DFT results

Formula; Symmetry; Case; Theory; Remark; Result
(0001)-oriented VSi2–F–VSi2 sandwich with C40-structure leads and 7 interlayer atoms per nm²; -; bottom layer named first, in-plane close-packed directions parallel; RPBE; "the same calculation in r2SCAN missed its lab check; an idealized interface; a lower structure may exist"; work of separation W_sep at the weakest plane 0.89 J m⁻²
the transition state of the gas-phase protolysis Pt(CH3)2(cod) + N2H4 → Pt(NH2NH)(CH3)(cod) + CH4; -; "singlet path; cod: 1,5-cyclooctadiene"; ωB97X-D3(BJ); -; "interatomic distance R(H-C) of the incipient bond 1.42 angstrom; Mayer's bond order for the nascent hydrogen-carbon bond 0.49"
TiO2 (rutile) (302)[010] STGB; -; -; r2SCAN; "from thin grains and few k-points, so it can be tenths of an eV off; the two grains' band edges are offset, which narrows the gap; may depend on the cell's size; a lower structure may exist; the boundary is a wide layer"; "highest occupied state energy referenced to the bulk valence-band maximum -0.15 eV; lowest unoccupied level relative to the bulk CBM 0.10 eV"
clean TiN(100) vs. amorphous Si3N4 (4.3 NH2/nm², 4.3 NH/nm²); -; "initial uptake of bis(ethylcyclopentadienyl)ruthenium after the inhibitor pyrrole (100 Pa; a full layer wherever it stays), precursor pressure of 10 Pa"; transition-state theory on optB88-vdW//r2SCAN+rVV10 (no better than guessing on published processes); "r2SCAN+rVV10 missed its lab check on sticking probabilities; first steps on ideal surfaces, not a film's selectivity; one patch of a glass that a learned potential made; the limits are for a further step that takes 1 s or no time; the slab has a lower form; this approach missed its lab check on selectivity; uptake on Si3N4 is rough; uptake on TiN(100) is rough"; "lower-bound log₁₀ uptake-rate ratio, TiN(100)/Si3N4, at 150 °C -11.9; lower-bound log₁₀ uptake-rate ratio, TiN(100)/Si3N4, at 250 °C -12.0; lower-bound log₁₀ uptake-rate ratio, TiN(100)/Si3N4, at 350 °C -12.1; upper limit of the common logarithm of the ratio of the uptake rate on the (100) surface of TiN to that on Si3N4 at 150 °C -4.4; upper limit of the common logarithm of the ratio of the uptake rate on the (100) surface of TiN to that on Si3N4 at 250 °C -3.4; upper limit of the common logarithm of the ratio of the uptake rate on the (100) surface of TiN to that on Si3N4 at 350 °C -2.8"
gaseous Rh(acac)(C2H4)⁺; -; cation of: (acetylacetonato)(ethylene)rhodium; ωB97M-V//ωB97X-D3(BJ); -; spin degeneracy of the electronic ground state 2
amorphous Ga-Zn oxide (Ga:Zn = 5:1); -; "O atom (neighbours Ga at 1.84 Å (which has 4 O), Ga at 1.91 Å (3 O), Ga at 2.00 Å (5 O); 3.38 Å from the defect) at an O vacancy holding one H (charge 0; as H on metal; the missing O was bonded to 3 Ga; nearest metals Ga at 1.8 Å, Ga at 2.0 Å, Ga at 2.1 Å, Ga at 3.2 Å and Ga at 3.4 Å)"; HSE06 on r2SCAN geometries; "not checked against measurements; a learned potential made the glass; it may ionize in a larger cell; this form is never the stable one in HSE06"; "contact hyperfine parameter for O-17 -76.8 MHz; smallest-magnitude principal component of the oxygen-17 hyperfine interaction -67.0 MHz; oxygen-17 principal hyperfine parameter A of intermediate magnitude -67.2 MHz; oxygen-17 principal hyperfine parameter A of largest magnitude -96.2 MHz"
intermediate in the aqueous cleavage of the Ga-O bond of Ga(OH)2(H2O)-OIn(OH)2(H2O) (a cluster model of an oxide of In, Ga, Zn or Sn, such as IGZO or ITO) by F⁻; -; "3 further explicit waters, etchant at 1 mol/L, a path on which the metal first binds the new group; at this point: with the bond whole and a new group other than water on the metal"; ωB97M-V/SMD//B3LYP-D4; -; "Wiberg bond order between the central Ga and the leaving O 0.52; intrinsic atomic orbital partial charge on the central gallium atom 1.33 e; IAO charge on the leaving O -0.87 e; Wiberg bond index of the newly formed Ga–F bond 0.43"
aqueous conversion of [Mn(C2H6O7P2)(H2O)4] (octahedral, sextet, ligand bound by 2 phosphoryl O, protonated at alcohol O and phosphoryl O ×2) to [Mn(C2H6O7P2)(H2O)5] (octahedral, sextet, ligand bound by 1 phosphoryl O, protonated at alcohol O and phosphoryl O ×2); -; "balanced by liquid water; ligand, in any protonation state: 1-hydroxyethane-1,1-diphosphonate"; LC-ωPBE-D3(BJ)/SMD//B3LYP-D4 with no outer waters; not checked against measurements; standard Gibbs energy difference (products − reactants) at 25 °C 23.8 kJ/mol
wurtzite AlN; -; Ni incorporated on the Al sublattice (Ni_Al), charge q = 0, 2S = 3, n_def = 1×10²⁰ cm⁻³, direction-averaged; HSE06 (partly with r2SCAN force constants) + T-matrix and Boltzmann transport; "the same calculation in r2SCAN missed its lab check; leaves out scattering by the defect's spin or reorientation"; "lattice thermal conductivity κL at room temperature in the mass-only approximation for defect scattering 218 W/(m K); lattice thermal conductivity κL at room temperature including only the force-constant perturbation of the defect 292 W/(m K)"
Co_2 supported on single-layer h-BN; -; without surface reaction; HSE06+D3(BJ)//r2SCAN+rVV10; the same calculation in r2SCAN+rVV10 missed its lab check; energy of the heaped or upright form less the flat-lying form -0.37 eV
monoclinic HfO2; P21/c; Si on Hf's site next to a vacancy of Hf, charge -3, spin 1/2, about C1 symmetry, nucleus: Si with 4 O at 1.58 to 1.72 Å and 1 Hf at 2.84 Å, part of the defect, 3.41 Å from the atom with the most spin; HSE06; the isotropic part lacks core polarization; "eigenvalue of A(²⁹Si) closest to zero -0.36 MHz; ²⁹Si hyperfine parameter A2 (principal values ordered by magnitude) 0.70 MHz; ²⁹Si HF tensor principal value Aii (largest in magnitude) 0.79 MHz"
4H-SiC; -; Rh interstitial defect (Rh_i), N↑ − N↓ equivalent to 1 μB at q = 0 and 0 μB at q = -1; DD-r2SCAN; -; "configuration-coordinate difference ΔQ between the q = 0 and q = -1 equilibrium geometries 3.84 amu^½ Å; maximum displacement of any atom between the q = 0 and q = -1 geometries 0.38 angstrom"
O2 adsorbed on θ-TaN(0001), with a full layer of NH in the places of the next N; -; coverage 1.12 per nm², intact; rev-vdW-DF2; "not checked against measurements; an idealized termination"; adsorption energy, defined as E(adsorbate/surface) − E(surface) − E(free adsorbate) -0.40 eV
gas-phase reaction HCl + Si(OCH3)(OSiH3)3 → CH3OH + SiCl(OSiH3)3; -; "second reactant: a molecular model of a methoxy group; surface modeled: silica"; ωB97M-V//ωB97X-D3(BJ); not checked against measurements; "enthalpy change from reactants to products at 298 K 19.4 kJ/mol; free enthalpy of reaction ΔrG at 100 °C and 1 bar 10.4 kJ/mol; free enthalpy of reaction ΔrG at 200 °C and 1 bar 7.8 kJ/mol; free enthalpy of reaction ΔrG at 300 °C and 1 bar 5.3 kJ/mol; free enthalpy of reaction ΔrG at 400 °C and 1 bar 2.8 kJ/mol"
clean C54 TiSi2(001) surface; -; "F atom (bonded to W, and to Ti of the surface; F-W 2.12 Å, F-surface Ti 2.05 Å; one of 2 alike) of intact adsorbed WF6, adsorbate coverage of 0.64 per nm²"; r2SCAN+rVV10; "the thin slab distorts; the surface is metastable, as it has a lower form; at best metastable, as a reacted form is lower"; z coordinate relative to the highest non-hydrogen atom of the slab without adsorbate 1.9 angstrom
wurtzite GaN; -; Ge incorporated on the N sublattice (Ge_N), N↑ − N↓ equivalent to 2 μB at q = +3 and 3 μB at q = +2; HISS; "one charge is never the lowest (negative U); the same atoms are lower as another defect; the spin is unsure; a lower electronic state was found; such values missed their lab check"; "E(q = +3, Req of q = +2) − E(q = +3, Req of q = +3) 1.01 eV; E(q = +2, Req of q = +3) − E(q = +2, Req of q = +2) 2.70 eV"